Simulation summary

Compound  System  Theory  Mean length of its Hf-F bonds to the surface (before the kick) [Å]  Mean length of its F-Hf bonds to the surface (before the kick) [Å]  Mean Hf-F bond length within the group (before the kick) [Å]  Total Bader charge of the group (before the kick) [e]  Bader charge of the kicked Hf (before the kick) [e]  Mean Bader charge of the F bonded to it (before the kick) [e]
rearranged form of fluorinated monoclinic HfO2(-111), with F, then modified (O replaced by 2 F: 4.6 per nm²)  recoil ejection of HfF4 from the surface, HfF₄ kicked as a unit along the outward surface normal, shared ligands included, bound by 2 Hf-F and 2 F-Hf bonds, Hf 1.26 Å below the topmost atom, 1.31 nm² supercell, T = 0 K  DFT-r2SCAN  2.14  2.12  1.96  0.04  2.77  -0.73